[r2SCAN with HSE06 band edges] natrotantite (Na2Ta4O11), tantalum-on-sodium antisite defect, under the most favorable growth conditions for the defect (remark: further charges may be stable): formation energy at the VBM for charge state +4 = -13.18 eV, formation energy at the VBM for charge state +3 = -9.17 eV, formation energy at the VBM for charge state +2 = -4.55 eV
[r2SCAN with HSE06 band edges] MgAl2O4 spinel, vacancy on the aluminum sublattice, under the most favorable growth conditions for the defect: formation energy at the VBM for charge state +3 = 5.23 eV, formation energy at the VBM for charge state -2 = 10.25 eV, formation energy at the VBM for charge state -3 = 13.92 eV
[r2SCAN with HSE06 band edges] ordered Hf0.5Zr0.5O2 (P21, monoclinic), vacancy on the hafnium sublattice, under the most favorable growth conditions for the defect (remark: further charges may be stable): formation energy at the VBM for charge state -4 = 13.65 eV
[r2SCAN with HSE06 band edges] Mg1 O1, carbon substituting for magnesium, under the most favorable growth conditions for the defect (remark: further charges may be stable): formation energy at the VBM for charge state -4 = 29.98 eV
[r2SCAN with HSE06 band edges] In1 La1 O4 Sr1 (Pca21, orthorhombic), yttrium substituting for strontium, under the most favorable growth conditions for the defect: formation energy at the VBM for charge state +1 = -2.27 eV, formation energy at the VBM for charge state -1 = 5.94 eV
[r2SCAN+rVV10 with HSE06 band edges] kesterite AgCuZnSnSe4, copper-on-zinc antisite defect, under the most favorable growth conditions for the defect: formation energy at the VBM for charge state 0 = 0.50 eV, formation energy at the VBM for charge state -1 = 0.65 eV
[r2SCAN+rVV10 with HSE06 band edges] CdGaSbSe (R3m), Si on Ga's site, in the growth that favours it most: formation energy at the VBM for charge state +1 = 0.10 eV, formation energy at the VBM for charge state 0 = 1.06 eV
[r2SCAN+rVV10 with HSE06 band edges] Cd2 Hg1 Mg1 Se4 (I-42m, tetragonal), fluorine substituting for selenium, under the most favorable growth conditions for the defect: formation energy at the VBM for charge state +1 = 0.87 eV, formation energy at the VBM for charge state -1 = 3.61 eV